Formula & Symmetry & Functional & Cell volume per atom [Å³/atom] \\
\hline
monoclinic Ag2 In3 Sn2 & C2/m, #12 & DFT (PBEsol) & 23.1 \\
monoclinic La1 Ni2 O5 Y1 & Pm, #6 & DFT (PBEsol) & 12.0 \\